Calculated properties

Crystal  Symmetry  Case  Method  Remark  Result
ZB InP  -  substitutional nitrogen on the phosphorus site (NP)  DD-RSH-CAM  -  only stable charge state 0.00 e
an isolated pair of neutral Ru and Sb atoms  -  lowest electronic state found, relative to the separate atoms  scalar-relativistic Hartree-Fock  not checked against measurements  interatomic potential energy U(r) at r = 0.35 Å 8676.3 eV; interatomic potential energy U(r) at r = 0.4 Å 5975.0 eV; interatomic potential energy U(r) at r = 0.45 Å 4307.7 eV; interatomic potential energy U(r) at r = 0.5 Å 3205.6 eV; interatomic potential energy U(r) at r = 0.6 Å 1840.0 eV; interatomic potential energy U(r) at r = 0.7 Å 1058.4 eV
hafnon (HfSiO₄)  -  boron diffusing interstitially, path: the lowest for long-range travel along one line, charge -1  HSE06  not checked against measurements  diffusion barrier 1.35 eV
gas-phase dissociation InMe2(CF3) → InMe(CF3) + CH3  -  -  ωB97M-V//ωB97X-D3(BJ)  not checked against measurements  0 K bond dissociation energy 2.75 eV
gas-phase dissociative electron attachment e⁻ + GeMeF3 → GeMeF2 + F⁻  -  -  r2SCAN-D4//ωB97X-D3(BJ)  not checked against measurements  thermochemical threshold at 0 K 2.14 eV
bare Ir(111) facet  -  reaction MoO2Cl2 → MoO2Cl* + Cl* (dissociative adsorption), 1.02 nm² surface cell  r2SCAN+rVV10  the saddle covers only a later part of the step  ZPE correction to the activation barrier, measured from the start of the path -0.01 eV; zero-point energy correction to the transition-state energy relative to the separated reactants 0.00 eV
low-density a-InGaZnO₄ (ρ = 4.75 g/cm³)  -  O atom (bonded to 2 In and 2 Zn at 1.98 to 2.13 Å), sample 5, generated by quenching, no defect introduced  LAK on r2SCAN geometries  such values missed their lab check; a learned potential made the glass  ¹⁷O NMR quadrupolar coupling parameter C_Q -2.23 MHz
reaction ZrF₂Cl₂(g) + e⁻ → ZrF₂Cl⁺(g) + Cl(g) + 2e⁻  -  -  CCSD(T)//ωB97X-D3(BJ)  not checked against measurements  thermochemical threshold at 0 K 12.95 eV
thermal ALD of molybdenum on Mo(111) with MoCl₅ as the precursor, followed by O₂ and then H₂  -  doses: 10 Pa for 2 s then 100 Pa for 10 s then 100 Pa for 10 s, with 5 s purges  a mean-field microkinetic model on optB88-vdW//rev-vdW-DF2 (worse than guessing on published processes)  this model missed its lab check; saturation is unsure, as dense layers rebuild the surface; no growth of Mo, with solid MoO2 favoured; that may be false, as this functional puts deposition too far uphill  net Mo growth per cycle at 100 °C 0.00 atoms/nm²; net Mo growth per cycle at 200 °C 0.00 atoms/nm²; net Mo growth per cycle at 300 °C 0.00 atoms/nm²
O-transfer step from adsorbed OC(O)CC(O)CF₂O to the Cu(111) surface, OC(O)CC(O)CF₂O* → CF₂C(O)CC(O)O* + O*  -  -  rev-vdW-DF2  -  breaking C-O bond distance at the TS 2.36 angstrom; TS imaginary mode frequency with a frozen slab (absolute value) 93 1/cm; net charge on the adsorbate at the saddle point (Bader partitioning) -2.17 e; ΔE_ZPE‡ for the forward reaction -0.03 eV
the reaction SiCl2CH2CHCH2* → SiClCH2CHCH2* + Cl* on Co/Si-terminated CoSi(100)  -  -  rev-vdW-DF2  this method missed its lab check  E_a from the adsorbed reactant 0.24 eV
a Ge dangling bond (backed by two O and one Ge) near the interface of GeO2 on Ge(001) (model 2)  -  1.1 Å into the amorphous GeO2 from interface 1, total charge 0, reaction: Ge• + H2 → Ge-H + H  HSE06  one path at one site in one model; not checked against measurements  activation barrier in the forward direction 1.27 eV
magnesium oxide MgO  Fm3̄m, cubic  substitutional iron on the magnesium site (FeMg), charge state +1, 5 unpaired electrons, free-carrier scattering neglected, defect concentration 1 × 10²⁰ cm⁻³  HSE06 (partly with r2SCAN force constants) + T-matrix and Boltzmann transport  the same calculation in r2SCAN missed its lab check on dopants that give free carriers; leaves out scattering by the defect's spin or reorientation  avg. phonon-defect scattering rate (ΔM only, f = 2 THz) 0.18 ns⁻¹; avg. phonon-defect scattering rate (ΔM only, f = 3 THz) 1.2 ns⁻¹; avg. phonon-defect scattering rate (ΔM only, f = 4 THz) 6.3 ns⁻¹; avg. phonon-defect scattering rate (ΔM only, f = 6 THz) 120 ns⁻¹; avg. phonon-defect scattering rate (ΔM only, f = 8 THz) 42 ns⁻¹; avg. phonon-defect scattering rate (ΔM only, f = 12 THz) 17 ns⁻¹
C-type Y₂O₃  -  substitutional silicon on the yttrium site (SiY), 24d site, coordinated by 6 O at 2.28 Å on average, elemental reservoirs  HSE06  a hybrid suits this metal reservoir poorly; not checked against measurements  formation energy (E_F = E_g/2) 3.46 eV; most stable charge state with the Fermi level at midgap 1 e; formation energy in the +1 charge state with the Fermi level at the valence band maximum 0.63 eV
Cr-substituted polar orthorhombic Hf₀.₅Zr₀.₅O₂ with Cr on 6.25% of cation sites and 1.56% of the O sites vacant to compensate it  -  0 GPa, one Hf₁₅Zr₁₅Cr₂O₆₃ quasirandom supercell, spatially uniform +P to −P switching, tetragonal pathway  HSE06 on r2SCAN+rVV10 geometries  not checked against measurements; the tetragonal structure is distorted  polarization switching barrier 67.9 meV per formula unit
loss of H⁺ from [Fe(OH)(H₂O)₅]⁺ to give [Fe(OH)₂(H₂O)₄] in water  -  -  ωB97M-V/SMD//B3LYP-D4 with 12 explicit outer waters  this method missed its lab check; the method's mean absolute error on like measurements is 1.6 log units  acid ionization constant (pK_a) at 25 °C 10.0; standard Gibbs free energy change for the reaction at 25 °C 57.2 kJ/mol